DFT results

Within PBE, the Au-In compound AuIn2 (space group I4/mmm) (same cell size and shape as CuIn2) is found to have a density of states N(E) averaged over approximately EF ± 0.2 eV of 0.381 states/eV per atom and an average Fermi velocity of 12.04 10⁵ m/s.
the lanthanum yttrium chromium oxide LaYCr2O6 (space group R3) (under 5 GPa pressure) was studied in LDA+U, where its hole eff. mass (directional harmonic avg.) equals 3.237 m₀ and its maximum site-projected spin moment equals 2.805 Bohr magnetons.
Within PBEsol, the tantalum arsenide TaAs (space group P63/mmc) is found to have an enthalpy of formation of -0.52 eV atom⁻¹.
As3Sb (space group Pm) was studied in r2SCAN (remark: doubtful: it relaxed to a cell whose proportions differ from the given one's by over 8%), where its calculated Eg equals 0.00 eV.
the palladium nickel silicide PdNiSi2 (space group Pmm2) (uniaxially strained by -2.25% along [001]) was studied in PBE (remark: doubtful), where its strain-induced change in total energy equals 5.024 meV per atom and its uniaxial stress σ (positive in tension) equals -5.965 GPa.
AuInB2C2 (space group P-3m1) (at 3 GPa) was studied in PBEsol, where its unit cell dimension a equals 2.792 angstrom, its c equals 9.738 angstrom, its volumetric mass density equals 9.028 g/cm³, its mean nearest-neighbour distance equals 2.006 angstrom and its average nearest-neighbor distance at the 18-coordinate Au site equals 2.811 angstrom.
WMoN2 (space group P-3m1) (+3% uniaxial strain along [0001]) was studied in PBE, where its unit cell dimension a equals 2.832 angstrom, its c equals 5.911 angstrom, its volumetric mass density equals 12.45 g/cm³, its mean nearest-neighbour distance equals 2.200 angstrom, its minimum distance from N to its nearest neighbors equals 2.197 angstrom and its maximum first-shell bond length around nitrogen equals 2.211 angstrom.
willemite-II Si3N4 (space group I-43d) (+0.5% biaxial strain in the (111) plane) was studied in GFN1-xTB (tight binding), where its effective mass of electrons equals 0.69 m₀. In experiments on Si3N4 (amorphous), the electron mass is 0.5 m_e (film, approximate value).